* rhombohedral indium oxide: DFT (r2SCAN) work of adhesion at the interface with Ag(111) calculated with the r2SCAN functional 1.07 J m-2, interfacial energy with Ag(111) (r2SCAN) 1.54 J m-2, ratio of work of adhesion to work of cohesion for the interface with Ag(111) (DFT-r2SCAN) 0.59
* PbY2SnTa2O12 [P2/c], partner: Ag(111): DFT (r2SCAN) work of adhesion at the interface with Ag(111) calculated with the r2SCAN functional 1.32 J m-2, ratio of work of adhesion to work of cohesion for the interface with Ag(111) (DFT-r2SCAN) 0.73, interfacial energy with Ag(111) (r2SCAN) 0.41 J m-2
* BeGeN2 [Pna21], partner: Ag(111): DFT (r2SCAN) work of adhesion at the interface with Ag(111) calculated with the r2SCAN functional 1.41 J m-2, ratio of work of adhesion to work of cohesion for the interface with Ag(111) (DFT-r2SCAN) 0.78, interfacial energy with Ag(111) (r2SCAN) 1.68 J m-2